optB88-vdW//rev-vdW-DF2 run on elementary step *WOCl4 + *BH2 → *WOCl3 + *BH2Cl on the W(110) surface (remark: this method puts whole depositions too far uphill) finished: reaction energy (each species adsorbed separately) = -0.43 eV
DD-r2SCAN run on c-diindium trioxide, substitutional Li on the In site, on In bonded to 6 O at 2.19 Å on average, magnetization 1 μB per cell at charge +1 and 0 μB per cell at charge 0 (remark: the same atoms are lower as another defect; such values missed their lab check) finished: emission width at 0 K (electron capture at charge +1) = 0.48 eV
r2SCAN+rVV10 run on acetic acid adsorbed on amorphous SiO2 with 4.1 F per nm², coverage 0.69 per nm², intact (remark: not checked against measurements; one small patch, and a learned potential made the glass; the surface is metastable, as it has a lower form) finished: adsorption energy (negative if bound) = -0.67 eV
LAK on r2SCAN geometries run on amorphous In-Ga mixed oxide with a molar In-to-Ga ratio of 2:1, In atom (bonded to 6 O at 2.13 to 2.44 Å), pristine, quenched model 1 (remark: such values missed their lab check, which had only other elements; a learned potential made the glass) finished: quadrupole coupling C_Q of ¹¹⁵In = 187 MHz
r2SCAN+rVV10//rev-vdW-DF2 run on elementary step AlBrCl* + * → AlBr* + Cl* on Al3Ta(110) with Al termination (remark: this method puts whole depositions too far uphill; the surface itself rearranges) finished: reaction energy (each species adsorbed separately) = 0.65 eV
transition-state theory on rev-vdW-DF2//r2SCAN+rVV10 run on amorphous Al2O3 with 7.2 OH per nm², MoO2Cl2 adsorbed on a full inhibitor layer of methanethiol (bound by MeSH + OH* → CH3S* + H2O; 4.5 per nm²), less one molecule per cell,, 1.11 nm² cell (remark: not checked against measurements; one patch of a glass that a learned potential made; the slab has a lower form; with estimated vibrations) finished: Arrhenius activation energy of molecular desorption (400 °C) = 1.20 eV, log10 of the rate constant of molecular desorption in s⁻¹ (250 °C) = 7.5, log10 of the rate constant of molecular desorption in s⁻¹ (400 °C) = 10.1, log10 of the rate constant of molecular desorption in s⁻¹ (550 °C) = 11.7
r2SCAN+rVV10//rev-vdW-DF2 run on the reaction O2* → 2 O* on Rh(111) precovered with 1.3 acac per nm², 1.57 nm² cell, acac: acetylacetonate (remark: the same calculation in rev-vdW-DF2 missed its lab check on clean surfaces' barriers; the slab's lower magnetic state isn't used; the clean surface's value is doubtful; the clean surface's cell may differ in width) finished: energy of the transition state less that on the clean surface, both relative to the gas = -0.11 eV
r2SCAN-D4/SMD//B3LYP-D4 run on the aqueous cleavage of the Ge-H bond of GeH(GeH3)2-H (a cluster model of germanium) by water (helped by F⁻), 3 further explicit waters, etchant at 1 mol/L, direct path with no adduct (remark: this method missed its lab check) finished: Gibbs energy of the reactant complex relative to the separated reactants (25 °C) = 25.5 kJ/mol, Gibbs energy of the transition state relative to the separated reactants (Ge-O forms, Ge-H breaks and H transfer, 25 °C) = 144.6 kJ/mol, Gibbs energy of the product complex relative to the separated reactants (25 °C) = 24.6 kJ/mol
HSE06-D3(BJ)//r2SCAN+rVV10 run on bare MgO(100), etch step *OH + *OH → *O + H2O(g) (H2O forming from OH and a neighbouring OH; once the site has reacted with 2 HF), 1.41 nm² cell (remark: not checked against measurements; a better way to the gas may need less; a higher saddle may lie on the way; the initial surface may have a lower form; the saddle covers only a later part of the step) finished: overall barrier (largest rise from any state to a later one, desorption included) = 1.49 eV
RPA@PBEsol on r2SCAN+rVV10 geometries run on WSSe/WSe2 van der Waals bilayer (AbA CbC, upper layer ordered S-W-Se from the interface), stacking listed bottom to top, anions in uppercase, layers strained to a common in-plane lattice constant (remark: not checked against measurements; sensitive to the layer spacing, which this method didn't relax) finished: energy relative to AbA BaB stacking = 18.95 meV per unit cell
r²SCAN run on TaN (tantalum(III) nitride) (P-6m2, #187), vacancy-assisted Ni migration, on the Ta sublattice, in a pair with one Ta vacancy finished: Bader charge of Ni (in the lowest state) = 0.55 e, magnetic moment of Ni (in the lowest state) = 0.85 μB, relaxation volume (in the lowest state) = -6.6 Å³, shortest Ni-N distance (in the lowest state) = 2.15 Å, shortest Ni-Ta distance (in the lowest state) = 2.62 Å
transition-state theory with Eckart tunneling on r2SCAN-D4//ωB97X-D3(BJ) run on homogeneous gas-phase protolytic reaction between SiHCl3 and N2H4 producing SiHCl2NHNH2 and HCl (remark: the same calculation in ωB97M-V missed its lab check on rates) finished: log10 of the rate constant in cm³ molecule⁻¹ s⁻¹ (100 °C, high-pressure limit) = -18.4, log10 of the rate constant in cm³ molecule⁻¹ s⁻¹ (200 °C, high-pressure limit) = -17.6, log10 of the rate constant in cm³ molecule⁻¹ s⁻¹ (300 °C, high-pressure limit) = -17.0, log10 of the rate constant in cm³ molecule⁻¹ s⁻¹ (400 °C, high-pressure limit) = -16.6
HSE06-D3(BJ)//r2SCAN+rVV10 run on amorphous TiO2 with 4.1 OH per nm², reaction O-H* + Ru(tmm)(CO)3 → O-Ru(CO)3(tmm·H)* (Ru(tmm)(CO)3 = tricarbonyl(trimethylenemethane)ruthenium) at a full inhibitor layer of acetylacetone (enol) (bound by Hacac + OH* → C5H7O2* + H2O; 2.0 per nm²), less one molecule per cell,, 1.46 nm² cell (remark: not checked against measurements; one patch of a glass that a learned potential made) finished: transition-state energy (relative to the separated reactants) = 0.25 eV, activation barrier (from the adsorbed state) = 1.12 eV, shift of the transition-state energy by the inhibitor (inhibited less uninhibited surface, each at its best site) = 0.03 eV, reaction energy (from the separated reactants to the adsorbed products) = -0.60 eV
r²SCAN run on amorphous In-Ga-Zn oxide (In:Ga:Zn = 4:2:3), Zn atom (bonded to 4 O; 3.83 Å from the defect) at an O vacancy holding one H (charge -1; as H on metal; the missing O was bonded to 2 In and 2 Zn; nearest metals Zn at 1.8 Å, Zn at 1.9 Å, In at 2.1 Å, In at 2.5 Å and Zn at 3.6 Å) (remark: such values missed their lab check; a learned potential made the glass; it may ionize in a larger cell; metals trap two of the electrons, and in HSE06 such forms are almost never as stable as charge +1) finished: quadrupole coupling C_Q of ⁶⁷Zn = 34.4 MHz, field-gradient asymmetry η = 0.49
PBE0-D3(BJ)/SMD//B3LYP-D4 run on Si–O bond cleavage in SiF3-OSi(OH)3 (a cluster model of SiO2) by H3PO4 together with H3O⁺ in aqueous solution, associative route in 1 M pre-associated etchant with 3 extra explicit solvent waters (remark: this method missed its lab check; in ωB97M-V/SMD it lies below a neighboring minimum, so is no barrier from that side; a structure keeps a stray imaginary mode; the vibrations don't confirm a saddle) finished: Gibbs energy of the third transition state relative to the separated reactants (H transfer, 25 °C) = 39.4 kJ/mol
DD-r2SCAN + one-dimensional multiphonon theory with HSE06 coupling run on beta-Si3N4 (P63/m), P on Si's site, net spin 0 μB at charge +1 and 1 μB at charge 0 (remark: one charge is never the lowest (negative U); the carrier changes its orbital on the way; from an extrapolated curve; near or past the s-wave limit, so it only shows fast capture; such values missed their lab check badly, and real capture can be far faster) finished: direct multiphonon capture cross-section at 300 K (electron capture at charge +1) = 7.1e-13 cm²